Ag₆Mg₂Ca₃ (#229) by DFT (r2SCAN) => mean Bader basin volume (Ca) 17.7 Å³, mean Bader basin volume (Mg) 12.3 Å³, mean Bader basin volume (Ag) 29.2 Å³
Zn₂Au₄Ba₃ (#12) by DFT (r2SCAN) => permittivity at 633 nm (ε1) -6.3, permittivity at 633 nm (ε2) 11